Simulation summary

Task: estimate the r²SCAN result for a dilute Sb solute in Y2RhSi2 [C2/m, monoclinic] (remark: it replaces Si).
Answer: dissolution energy at saturation 0.87 eV and misfit volume ΔV 9.0 Å³ per solute atom

Q: What does r²SCAN give for a dilute V solute in Co2Si [Pnma] (remark: it replaces Co)?
A: The dissolution energy at saturation is 0.63 eV and the misfit volume ΔV is 3.2 Å³ per solute atom.

Task: estimate the r²SCAN result for dilute magnesium on the titanium site (Mg_Ti) in B1 TiC.
Answer: dissolution energy at saturation 2.72 eV and misfit volume ΔV 2.6 Å³ per solute atom

Task: estimate the r²SCAN result for a dilute Rh solute in Hf3Al3C5 [P6_3/mmc, hexagonal] (remark: it replaces Al).
Answer: dissolution energy at saturation 3.99 eV and misfit volume ΔV 2.6 Å³ per solute atom

Task: estimate the r²SCAN result for a dilute Sb solute in SrPtGe [P2_13, cubic] (remark: it replaces Ge).
Answer: dissolution energy at saturation 0.26 eV and misfit volume ΔV 10.0 Å³ per solute atom

Q: What does r²SCAN give for a dilute Sb solute in zeta-Fe2N-type W2C (remark: it replaces W)?
A: The dissolution energy at saturation is 4.85 eV and the misfit volume ΔV is 5.8 Å³ per solute atom.

Task: estimate the r²SCAN result for a dilute Si solute in Cr3C [Pnma, orthorhombic] (remark: it replaces Cr).
Answer: dissolution energy at saturation 0.83 eV and misfit volume ΔV -0.3 Å³ per solute atom

Task: estimate the r²SCAN result for a dilute Ga solute in C49 TiSi2 [Cmcm, orthorhombic] (remark: it replaces Si).
Answer: dissolution energy at saturation -0.08 eV and misfit volume ΔV 2.0 Å³ per solute atom

Q: What does r²SCAN give for a dilute Ga solute in A15 V3Si (remark: it replaces Si)?
A: The dissolution energy at saturation is 0.20 eV and the misfit volume ΔV is 2.6 Å³ per solute atom.

Q: What does r²SCAN give for a dilute Si solute in CoGa3 [P4_2/mnm, tetragonal] (remark: it replaces Ga)?
A: The dissolution energy at saturation is 0.69 eV and the misfit volume ΔV is -3.0 Å³ per solute atom.

Task: estimate the r²SCAN result for dilute nitrogen on the oxygen site (N_O) in Sr2Bi2Ti2OF2 [I4/mmm, tetragonal].
Answer: dissolution energy at saturation 0.61 eV and misfit volume ΔV -0.9 Å³ per solute atom

Q: What does r²SCAN give for dilute titanium on the cobalt site (Ti_Co) in Co2B [I4/mcm, tetragonal]?
A: The dissolution energy at saturation is 1.49 eV, the misfit volume ΔV is 4.5 Å³ per solute atom and the magnetic moment m of the solute is -0.2 μB.

Q: What does r²SCAN give for a dilute As solute in Hf2PdSb3 [P-4m2, tetragonal] (remark: it replaces Pd)?
A: The dissolution energy at saturation is -0.40 eV and the misfit volume ΔV is 0.4 Å³ per solute atom.

Task: estimate the r²SCAN result for a dilute Ga solute in CoFe2Se4 [C2/m, monoclinic] (remark: it replaces Fe).
Answer: dissolution energy at saturation 0.80 eV and misfit volume ΔV 6.9 Å³ per solute atom

Task: estimate the r²SCAN result for a dilute Ga solute in orthorhombic PtSi (remark: it replaces Si).
Answer: dissolution energy at saturation -0.15 eV and misfit volume ΔV 0.7 Å³ per solute atom

Q: What does r²SCAN give for dilute fluorine on the phosphorus site (F_P) in NbP [I4_1md, tetragonal]?
A: The dissolution energy at saturation is 2.70 eV and the misfit volume ΔV is -3.7 Å³ per solute atom.